First-principles data

Compound & Case & Theory & Remark & Result \\
\hline
amorphous multicomponent oxide with In, Ga and Zn cations in a mole ratio of 1:1:2 & O atom (of a hydroxyl; neighbours In at 2.08 Å (which has 5 O), In at 2.28 Å (4 O), Zn at 2.29 Å (5 O); H at 0.986 Å; 0.99 Å from the defect) at interstitial H (charge -1; as a hydroxyl; nearest metals Zn at 2.3 Å, In at 2.5 Å, In at 2.8 Å, Zn at 2.8 Å and Ga at 3.1 Å) & LAK on r2SCAN geometries & such values missed their lab check; a learned potential made the glass; it may ionize in a larger cell; metals trap two of the electrons, and in HSE06 such forms are almost never as stable as charge +1; includes a lasting rearrangement of the glass & ¹⁷O quadrupolar coupling constant C_Q -5.71 MHz; asymmetry parameter η of the electric field gradient tensor 0.61 \\
amorphous Si$_3$N$_4$, surface groups: 4.3 NH$_2$/nm² + 4.3 NH/nm² & reaction N-H* + Mo(NtBu)2(NMe2)2 → N-Mo(NtBu)2(NMe2)* + HNMe2 (Mo(NtBu)2(NMe2)2 = bis(tert-butylimido)bis(dimethylamido)molybdenum), 2.33 nm² cell & ωB97M-V//r2SCAN+rVV10 & not checked against measurements; its edge-sharing tetrahedra may be unusually reactive; one patch of a glass that a learned potential made; the gaseous product is hardly bound there; the slab has a lower form & ΔE, separated reactants → adsorbed products -0.79 eV \\
hexagonal GaN & Co-on-Ga substitution, charge -1, spin 3/2, about C3v symmetry, nucleus: N with 3 Ga at 1.91 Å and 1 Co at 2.03 Å, 2.03 Å from the atom with the most spin, mean of 4 alike & HSE06 hybrid DFT & - & N$_p$↑ − N$_p$↓ in the atom's PAW sphere 0.031 electrons \\
clean Si-Co-Si trilayer-terminated CoSi$_2$(111) & surface Si atom (bonded to 3 Co and 3 Si, and to O of the adsorbate; 0.1 Å below the adsorbate-free surface's top heavy atom) beside intact adsorbed H2O, coverage 0.91 per nm² & r2SCAN on r2SCAN+rVV10 geometries & - & net Bader charge of the silicon atom in the ground state 0.82 e; Si Bader charge (core-hole state, incl. hole charge) -0.06 e \\
uncovered (0001) face of ruthenium & band of the symmetric Si-C stretch of CH3 bonded to Ru and Si (mixed with the skeletal bend at Ru bonded to C, 9 Ru and Si; one mode per cell) at the reacting site before the step Cl* + SiMe3* → SiMe3Cl (earlier: SiMe3Cl dissociates at its bond to Cl), 1.0 nm² cell & rev-vdW-DF2 & not checked against measurements & I$_{IR}$ per cell (E ⊥ surface) 0.7 km/mol \\
4H-SiC(0001), with one OH on each top Si atom & ordered monolayer of the silanetriol C12H28O3Si (O-H* + R-Si(OH)3 → O-Si(OH)2R* + H2O, R = dodecyl) & rev-vdW-DF2 & not checked against measurements; on the hexagonally stacked one of this polytype's two terraces; the silanes aren't cross-linked; a small difference, which magnifies errors & grafting energy per additional molecule between grafting densities of 3.49 and 4.07 nm⁻² (negative = favourable) -1.4 eV; grafting energy per additional molecule between grafting densities of 4.07 and 4.88 nm⁻² (negative = favourable) 2.0 eV \\
gaseous SiF2Br2 & name: dibromodifluorosilane & ωB97X-D3(BJ) & - & net Hirshfeld charge on the Si atom 0.45 e; Hirshfeld atomic charge of each F -0.18 e; Hirshfeld atomic charge of each Br -0.05 e \\
aqueous conversion of [Mn(C2H3O2)(H2O)4]⁺ (distorted octahedral, sextet, ligand bound by 2 carboxyl O) to [Mn(C2H3O2)(H2O)3]⁺ (trigonal bipyramidal, sextet, ligand bound by 2 carboxyl O) & balanced by liquid water; ligand, in any protonation state: acetate & ωB97M-V/SMD//B3LYP-D4 with no outer waters & not checked against measurements & ΔG°(25 °C) 16.9 kJ/mol \\